r²SCAN predicts that B2 Ge1 Mn5 (space group I4/mcm, no. 140) has a net spin moment of 1.33 μB/atom.
r²SCAN predicts that HfTaGaB3 (space group Cmcm) has a net spin moment of 0.00 μB/atom.